| Crystal | Symmetry | System | Method | Result |
|---|---|---|---|---|
| trigonal GeSi5C6 | P3m1 | - | PET-MAD-S 1.6 (machine-learned potential) | mean atomic volume 10.6 Å³/atom |
| B20 cobalt monosilicide | - | under uniaxial strain of -1% in the [001] direction | PBEsol | E(ε) − E(0) 1.142 meV/atom; uniaxial tensile stress (negative in compression) -3.299 GPa |
| rhombohedral yttrium gallium nitride YGa4N5 | R-3m | - | PET-MAD-S 1.6 (machine-learned potential) | mean atomic volume 10.4 Å³/atom |
| tetragonal indium gallium phosphide InGaP2 | P-4m2 | lattice parameters set to InGaAs2 values | PBEsol | mean NN distance 2.514 Å; average distance from the P site to its 4 nearest neighbors 2.547 Å |
| orthorhombic Mo-Mn compound MoMn | Cmmm | under uniaxial strain of -0.5% in the [100] direction | LDA | computed electronic band gap 0.00 eV |
| orthorhombic SiGe | Iba2 | (001) plane strained biaxially by +1.2% | MACE-MPA-0 (machine-learned potential) | E(ε) − E(0) 2.401 meV/atom; average in-plane normal stress (+ tensile, − compressive) 1.596 GPa |
| orthorhombic tin ruthenium selenide SnRuSe4 | Cmmm | lattice parameters set to PbRuSe4 values | PBE | mean NN distance 2.592 Å; average distance from the Sn site to its 6 nearest neighbors 2.822 Å |
| trigonal calcium magnesium antimonide CaMg2Sb2 | P-3m1 | - | r²SCAN+D4 | Debye temperature derived from elastic moduli 301.3 K |